Computed values

Within r²SCAN+rVV10, a (100) slab in vacuum with 6 cation layers cleaved from bulk α-PbO2-type TiO2 (space group Pbcn) (indexed on a 4.5 × 5.5 × 4.9 Å cell, bare) (remark: not checked against measurements) is found to have a surface stress along the cell's 4.88 Å edge (positive if tensile) of -5.84 N/m, a surface stress perpendicular to the cell's 4.88 Å edge (positive if tensile) of -1.29 N/m and a magnitude of the shear surface stress along the cell's 4.88 Å edge of 0.00 N/m.